First-principles data

With CCSD(T)//ωB97X-D3(BJ), we obtain for the homogeneous gas-phase protolytic reaction between Al(C<sub>2</sub>H<sub>5</sub>)<sub>3</sub> and HBr producing Al(C<sub>2</sub>H<sub>5</sub>)<sub>2</sub>Br and C<sub>2</sub>H<sub>6</sub> an enthalpy of reaction at 298 K of -184.7 kJ mol⁻¹.
With ωB97M-V//ωB97X-D3(BJ), we obtain for the gas-phase ligand exchange Ir(acac)(cod) + SiH(CH3)3 → IrH(cod) + Si(CH3)3(OC(CH3)(CHC(CH3)(O))) (acac: acetylacetonate, cod: 1,5-cyclooctadiene) (remark: not checked against measurements) an enthalpy of reaction at 298 K of 141.4 kJ mol⁻¹, a Gibbs free energy of the products relative to the reactants at 100 °C and 1 bar of 124.9 kJ mol⁻¹, a Gibbs free energy of the products relative to the reactants at 200 °C and 1 bar of 120.8 kJ mol⁻¹, a Gibbs free energy of the products relative to the reactants at 300 °C and 1 bar of 116.7 kJ mol⁻¹ and a Gibbs free energy of the products relative to the reactants at 400 °C and 1 bar of 112.6 kJ mol⁻¹.
With PW6B95-D3(BJ)//ωB97X-D3(BJ), we obtain for the gas-phase protolysis SiCl(CH3)3 + CH3SH → Si(CH3)3(SCH3) + HCl an enthalpy of reaction at 298 K of 49.6 kJ mol⁻¹.
Calculations on the gas-phase protolysis Ir(MeCp)(cod) + N2H4 → Ir(NH2NH)(cod) + MeCpH (MeCpH: 1-methylcyclopentadiene, cod: 1,5-cyclooctadiene) with r²SCAN-D4//ωB97X-D3(BJ) (remark: the same calculation in ωB97M-V missed its lab check on transition metals' reaction enthalpies) yield an enthalpy of reaction at 298 K of 125.9 kJ mol⁻¹.
With PW6B95-D3(BJ)//ωB97X-D3(BJ), we obtain for the gas-phase protolysis Pt(CH3)2(NH2)Cp + NH3 → Pt(CH3)(NH2)2Cp + CH4 (remark: the same calculation in ωB97M-V missed its lab check on transition metals' reaction enthalpies) an enthalpy of reaction at 298 K of 26.9 kJ mol⁻¹.
With ωB97M-V//ωB97X-D3(BJ), we obtain for the homogeneous gas-phase protolytic reaction between TiBr<sub>4</sub> and CH<sub>3</sub>SH producing Ti(CH<sub>3</sub>S)Br<sub>3</sub> and HBr (remark: this method missed its lab check on transition metals' reaction enthalpies) an enthalpy of reaction at 298 K of 42.6 kJ mol⁻¹, a Gibbs free energy of the products relative to the reactants at 100 °C and 1 bar of 41.7 kJ mol⁻¹, a Gibbs free energy of the products relative to the reactants at 200 °C and 1 bar of 41.7 kJ mol⁻¹, a Gibbs free energy of the products relative to the reactants at 300 °C and 1 bar of 41.7 kJ mol⁻¹ and a Gibbs free energy of the products relative to the reactants at 400 °C and 1 bar of 41.6 kJ mol⁻¹.
Calculations on the gas-phase ligand-exchange reaction WHCl<sub>5</sub> + SiH<sub>4</sub> → WH<sub>2</sub>Cl<sub>4</sub> + SiH<sub>3</sub>Cl with r²SCAN-D4//ωB97X-D3(BJ) (remark: not checked against measurements) yield an enthalpy of reaction at 298 K of -43.4 kJ mol⁻¹.
With PW6B95-D3(BJ)//ωB97X-D3(BJ), we obtain for the gas-phase ligand exchange Hf(N(CH<sub>3</sub>)<sub>2</sub>)4 + SiH<sub>2</sub>I<sub>2</sub> → Hf(N(CH<sub>3</sub>)<sub>2</sub>)3I + SiH<sub>2</sub>IN(CH<sub>3</sub>)<sub>2</sub> (remark: not checked against measurements) an enthalpy of reaction at 298 K of -107.2 kJ mol⁻¹.
Calculations on the gas-phase ligand exchange WH2(O)Cl2 + AlH3 → WH3(O)Cl + AlH2Cl with r²SCAN-D4//ωB97X-D3(BJ) (remark: not checked against measurements) yield an enthalpy of reaction at 298 K of -55.7 kJ mol⁻¹.
With ωB97M-V//ωB97X-D3(BJ), we obtain for the gas-phase reaction Mo(N(CH3)2)4 + C6H5OH → Mo(OC6H5)(N(CH3)2)3 + HN(CH3)2 (second reactant: a molecular model of a phenolic hydroxyl; surface modeled: an oxidised carbon mask, or a resist) (remark: not checked against measurements) an enthalpy of reaction at 298 K of -28.0 kJ mol⁻¹, a Gibbs free energy of the products relative to the reactants at 100 °C and 1 bar of -30.1 kJ mol⁻¹, a Gibbs free energy of the products relative to the reactants at 200 °C and 1 bar of -30.1 kJ mol⁻¹, a Gibbs free energy of the products relative to the reactants at 300 °C and 1 bar of -29.9 kJ mol⁻¹ and a Gibbs free energy of the products relative to the reactants at 400 °C and 1 bar of -29.6 kJ mol⁻¹.
With r²SCAN-D4//ωB97X-D3(BJ), we obtain for the gas-phase oxidative addition RhH(CO)3 + HF → RhH2F(CO)3 (remark: the same calculation in ωB97M-V missed its lab check on transition metals' reaction enthalpies) an enthalpy of reaction at 298 K of 34.4 kJ mol⁻¹.
Calculations on the gas-phase reaction cyclo[CH2CH2CHCHCHCHCHCH] → cyclo[CH2CHCHCHCHCHCHCH] + H with ωB97M(2)//PBE0-D3(BJ) yield a reaction enthalpy at 298 K of 246.0 kJ mol⁻¹.
Calculations on the homogeneous gas-phase protolytic reaction between AlH(CH<sub>3</sub>)<sub>2</sub> and HBr producing AlH(CH<sub>3</sub>)Br and CH<sub>4</sub> with PW6B95-D3(BJ)//ωB97X-D3(BJ) yield an enthalpy of reaction at 298 K of -171.8 kJ mol⁻¹.
Calculations on the gas-phase oxidative addition Cu(hfac) + CH3CH2I → Cu(C2H5)(hfac)I (hfac: hexafluoroacetylacetonate) with ωB97M-V//ωB97X-D3(BJ) (remark: this method missed its lab check on transition metals' reaction enthalpies; a species has a lower, rearranged form) yield an enthalpy of reaction at 298 K of -39.3 kJ mol⁻¹, a Gibbs free energy of the products relative to the reactants at 100 °C and 1 bar of 26.5 kJ mol⁻¹, a Gibbs free energy of the products relative to the reactants at 200 °C and 1 bar of 45.2 kJ mol⁻¹, a Gibbs free energy of the products relative to the reactants at 300 °C and 1 bar of 63.8 kJ mol⁻¹ and a Gibbs free energy of the products relative to the reactants at 400 °C and 1 bar of 82.3 kJ mol⁻¹.
With ωB97M-V//ωB97X-D3(BJ), we obtain for the gas-phase protolysis InCp + CH3C(O)OH → In(CH3C(O)O) + CpH an enthalpy of reaction at 298 K of -0.5 kJ mol⁻¹, a Gibbs free energy of the products relative to the reactants at 100 °C and 1 bar of -5.4 kJ mol⁻¹, a Gibbs free energy of the products relative to the reactants at 200 °C and 1 bar of -6.3 kJ mol⁻¹, a Gibbs free energy of the products relative to the reactants at 300 °C and 1 bar of -7.1 kJ mol⁻¹ and a Gibbs free energy of the products relative to the reactants at 400 °C and 1 bar of -7.8 kJ mol⁻¹.
With PBE0-D3(BJ)//ωB97X-D3(BJ), we obtain for the gas-phase protolysis Cu(acac)2 + (CH3)2NNH2 → Cu(CH3N(CH3)NH)(acac) + Hacac (Hacac: acetylacetone (enol), acac: acetylacetonate) (remark: the same calculation in ωB97M-V missed its lab check on transition metals' reaction enthalpies) an enthalpy of reaction at 298 K of 64.5 kJ mol⁻¹.